Calculated properties

LDA predicts that ordered Ge$_{1.5}$Si$_{1.5}$N$_{4}$ (Imm2) ((001) in-plane biaxial strain of +3%, no out-of-plane cell relaxation) has a mean electron effective mass of 0.38 electron masses.
PBE predicts that chalcopyrite AgGaS$_{2}$ (-2% (001) biaxial strain) has a mean electron effective mass of 0.14 electron masses.
r2SCAN gives Ni3TeO6 (R3) a mean electron effective mass of 0.39 electron masses.
r2SCAN+rVV10 predicts that GeBi$_{3}$SbTe$_{7}$ (P3m1) (-1.2% (0001) biaxial strain) has a mean electron effective mass of 0.20 electron masses.